Simulation summary

Ca3In2As4 [Pnnm], holes by r²SCAN with spin–orbit coupling (remark: The undoped crystal's own electrons and holes change the coefficient by 10 μV/K or more up to 10¹⁸ per cm³ at 900 K, and the second set's often at heavier doping and lower temperature too. Those values hang on the gap, and on giving electrons and holes the same relaxation time. r2SCAN usually makes a gap too narrow. HSE06 gives these bands a gap of 0.82 eV) → Seebeck coefficient S at T = 600 K and doping concentration 1e+18 cm⁻³ 459 μV/K, Seebeck coefficient S at T = 600 K and doping concentration 1e+19 cm⁻³ 271 μV/K, Seebeck coefficient S at T = 600 K and doping concentration 1e+20 cm⁻³ 126 μV/K, Seebeck coefficient S at T = 600 K and doping concentration 1e+21 cm⁻³ 60 μV/K
CuGaCOCl$_{4}$ [P$\bar{1}$, no. 2], n-type conduction by r²SCAN with spin–orbit coupling → Seebeck coefficient S at T = 600 K and doping concentration 1e+18 cm⁻³ -721 μV/K, Seebeck coefficient S at T = 600 K and doping concentration 1e+19 cm⁻³ -523 μV/K, Seebeck coefficient S at T = 600 K and doping concentration 1e+20 cm⁻³ -325 μV/K, Seebeck coefficient S at T = 600 K and doping concentration 1e+21 cm⁻³ -130 μV/K
HgAs$_{2}$ [P$\bar{3}$m1, no. 164], holes by HSE06 with spin–orbit coupling → Seebeck coefficient S at T = 600 K and doping concentration 1e+18 cm⁻³ -14 μV/K, Seebeck coefficient S at T = 600 K and doping concentration 1e+19 cm⁻³ 247 μV/K, Seebeck coefficient S at T = 600 K and doping concentration 1e+20 cm⁻³ 156 μV/K, Seebeck coefficient S at T = 600 K and doping concentration 1e+21 cm⁻³ 37 μV/K
Tl$_{2}$SnO$_{3}$ [Pnma, no. 62], holes by r²SCAN with spin–orbit coupling → Seebeck coefficient S at T = 600 K and doping concentration 1e+18 cm⁻³ 646 μV/K, Seebeck coefficient S at T = 600 K and doping concentration 1e+19 cm⁻³ 448 μV/K, Seebeck coefficient S at T = 600 K and doping concentration 1e+20 cm⁻³ 249 μV/K, Seebeck coefficient S at T = 600 K and doping concentration 1e+21 cm⁻³ 55 μV/K
InIrSe3 [R-3], electrons by r²SCAN with spin–orbit coupling (remark: The undoped crystal's own electrons and holes change the coefficient by 10 μV/K or more up to 10¹⁹ per cm³ at 600 K and up to 10¹⁹ at 900 K, and the second set's often at heavier doping and lower temperature too. Those values hang on the gap, and on giving electrons and holes the same relaxation time. r2SCAN usually makes a gap too narrow. HSE06 gives these bands a gap of 0.73 eV) → Seebeck coefficient S at T = 600 K and doping concentration 1e+18 cm⁻³ -169 μV/K, Seebeck coefficient S at T = 600 K and doping concentration 1e+19 cm⁻³ -160 μV/K, Seebeck coefficient S at T = 600 K and doping concentration 1e+20 cm⁻³ -94 μV/K, Seebeck coefficient S at T = 600 K and doping concentration 1e+21 cm⁻³ -90 μV/K
GaZr$_{2}$(PO$_{4}$)$_{3}$ [R$\bar{3}$c, no. 167], holes by r²SCAN with spin–orbit coupling (remark: The holes are so heavy that they may hop rather than move in bands, which the calculation assumes) → Seebeck coefficient S at T = 600 K and doping concentration 1e+18 cm⁻³ 758 μV/K, Seebeck coefficient S at T = 600 K and doping concentration 1e+19 cm⁻³ 560 μV/K, Seebeck coefficient S at T = 600 K and doping concentration 1e+20 cm⁻³ 361 μV/K, Seebeck coefficient S at T = 600 K and doping concentration 1e+21 cm⁻³ 156 μV/K
Ca$_{6}$ZrS$_{8}$ [Fm$\bar{3}$m, no. 225], holes by HSE06 with spin–orbit coupling → Seebeck coefficient S at T = 600 K and doping concentration 1e+18 cm⁻³ 680 μV/K, Seebeck coefficient S at T = 600 K and doping concentration 1e+19 cm⁻³ 482 μV/K, Seebeck coefficient S at T = 600 K and doping concentration 1e+20 cm⁻³ 290 μV/K, Seebeck coefficient S at T = 600 K and doping concentration 1e+21 cm⁻³ 129 μV/K
LaY$_{3}$Sc$_{4}$O$_{12}$ [Pm, no. 6], holes by r²SCAN with spin–orbit coupling → Seebeck coefficient S at T = 600 K and doping concentration 1e+18 cm⁻³ 765 μV/K, Seebeck coefficient S at T = 600 K and doping concentration 1e+19 cm⁻³ 566 μV/K, Seebeck coefficient S at T = 600 K and doping concentration 1e+20 cm⁻³ 371 μV/K, Seebeck coefficient S at T = 600 K and doping concentration 1e+21 cm⁻³ 190 μV/K
ZnVAsO6 [P-31c], holes by r²SCAN with spin–orbit coupling → Seebeck coefficient S at T = 600 K and doping concentration 1e+18 cm⁻³ 802 μV/K, Seebeck coefficient S at T = 600 K and doping concentration 1e+19 cm⁻³ 604 μV/K, Seebeck coefficient S at T = 600 K and doping concentration 1e+20 cm⁻³ 405 μV/K, Seebeck coefficient S at T = 600 K and doping concentration 1e+21 cm⁻³ 206 μV/K
SrNb$_{4}$O$_{11}$ [P6$_{3}$22, no. 182], holes by r²SCAN with spin–orbit coupling → Seebeck coefficient S at T = 600 K and doping concentration 1e+18 cm⁻³ 780 μV/K, Seebeck coefficient S at T = 600 K and doping concentration 1e+19 cm⁻³ 582 μV/K, Seebeck coefficient S at T = 600 K and doping concentration 1e+20 cm⁻³ 386 μV/K, Seebeck coefficient S at T = 600 K and doping concentration 1e+21 cm⁻³ 200 μV/K
La$_{2}$BiInO$_{7}$ [Imma, no. 74], n-type conduction by HSE06 with spin–orbit coupling → Seebeck coefficient S at T = 600 K and doping concentration 1e+18 cm⁻³ -476 μV/K, Seebeck coefficient S at T = 600 K and doping concentration 1e+19 cm⁻³ -281 μV/K, Seebeck coefficient S at T = 600 K and doping concentration 1e+20 cm⁻³ -114 μV/K
Sr$_{2}$RuH$_{6}$ [Fm$\bar{3}$m, no. 225], holes by HSE06 with spin–orbit coupling (remark: The holes are so heavy that they may hop rather than move in bands, which the calculation assumes) → Seebeck coefficient S at T = 600 K and doping concentration 1e+18 cm⁻³ 899 μV/K, Seebeck coefficient S at T = 600 K and doping concentration 1e+19 cm⁻³ 700 μV/K, Seebeck coefficient S at T = 600 K and doping concentration 1e+20 cm⁻³ 502 μV/K, Seebeck coefficient S at T = 600 K and doping concentration 1e+21 cm⁻³ 308 μV/K